Calculated properties

| Compound | Symmetry | Theory | Result |
|---|---|---|---|
| orthorhombic Ca4Pt | Cmce | r2SCAN+rVV10 | elastic constant (C44) 5.8 GPa; elastic constant (C55) 13.1 GPa; elastic constant (C66) 11.2 GPa |
| monoclinic HfZr3N | Cm | r2SCAN | elastic constant (C11) 239 GPa; elastic constant (C12) 92.4 GPa; elastic constant (C13) 57.6 GPa; elastic constant (C22) 207 GPa; elastic constant (C23) 100 GPa; elastic constant (C33) 199 GPa |
| tetragonal Mg5Rh4Pd | P4/mmm | r2SCAN | elastic constant (C11) 187 GPa; elastic constant (C12) 92.6 GPa; elastic constant (C13) 90.5 GPa; elastic constant (C33) 188 GPa; elastic constant (C44) 75.3 GPa; elastic constant (C66) 76.7 GPa |
| K2(H6TeO6)(NO3)2·2H2O | P21/c | r2SCAN | elastic constant (C46) -4.9 GPa |
| CaPd4ZnSn2 | R-3m | r2SCAN | elastic constant (C11) 176 GPa; elastic constant (C12) 100 GPa; elastic constant (C13) 59.9 GPa; elastic constant (C33) 56.4 GPa; elastic constant (C44) 29.1 GPa; elastic constant (C14) -10.0 GPa |
| La3Pd4Si2 | C2/m | r2SCAN | elastic constant (C44) 32.3 GPa; elastic constant (C55) 23.7 GPa; elastic constant (C66) 14.9 GPa; elastic constant (C15) -7.5 GPa; elastic constant (C25) -15.2 GPa; elastic constant (C35) 5.1 GPa |
| SrAgW2O8 | P-1 | r2SCAN | elastic constant (C24) -22.3 GPa; elastic constant (C25) -18.5 GPa; elastic constant (C26) -7.6 GPa; elastic constant (C34) -7.9 GPa; elastic constant (C35) 13.6 GPa; elastic constant (C36) -10.6 GPa |
| orthorhombic Ba3AgIn | Cmcm | r2SCAN+rVV10 | elastic constant (C11) 38.2 GPa; elastic constant (C12) 11.0 GPa; elastic constant (C13) 7.8 GPa; elastic constant (C22) 23.8 GPa; elastic constant (C23) 10.8 GPa; elastic constant (C33) 37.8 GPa |